Formula	Space group	System	Functional	Remark	Result
ScSi2TaO8	I-4m2	+1.5% biaxial strain in the (110) plane	DFT-PBEsol	without LO-TO splitting	ω_max(Γ) 1007 cm⁻¹
NiAg3	#139	-	DFT-PBE	-	(ρλ)_c 9.840 10⁻¹⁶ Ω m²
Mg4Zr2SnSiN8	P1	-	mBJ	doubtful	harmonic mean of the directional hole effective masses 2.734 m0
In4Se3S	#156	-	PBE+D3(BJ)	-	harmonic mean of the directional hole effective masses 0.142 m0; Voigt–Reuss–Hill shear modulus 15.27 GPa; E_Hill 38.65 GPa; C11 65.20 GPa; C12 22.78 GPa
Al3InP4	#38	under uniaxial strain of +0.75% in the [100] direction	DFT-PBE	-	static εr 11.3
WTiO4	#65	-	revPBE	-	D(E) averaged from about 0.2 eV below to about 0.2 eV above EF 0.647 states/eV per atom
Mg2SSe	P-4m2	-	RPBE+D3	-	cell volume per atom 24.2 Å³ per atom
TiFeI6	R3	-	B3LYP	-	largest atomic spin magnetic moment 3.576 Bohr magnetons
L12 PtNi3	Pm-3m	-	DFT-PBE	-	cell volume per atom 12.2 Å³ per atom
WMo2Si6	C222	+0.75% biaxial strain in the (010) plane	DFT-PBEsol	-	cell volume per atom 13.4 Å³ per atom
TiTaSi2	#166	+1% equibiaxial strain in (0001)	DFT-PBE	-	cell volume per atom 16.8 Å³ per atom
Hg6S2Se3Te	P3m1	-	r2SCAN+SOC	doubtful: it includes the strain energy of another functional's geometry	ΔHf -0.24 eV/atom